* Mg2Pd3O8 (space group P63mc), under +3.38% shear between [1-100] and [0001]: PBE0@PBE calculated direct gap Eg,dir 3.221 eV
* CdZnBr2I2 (space group Pmm2): PET-OMAD-S+D3(BJ) (machine-learned potential) lowest Γ-point phonon frequency excluding acoustic modes (imaginary reported as negative) 23.62 cm^-1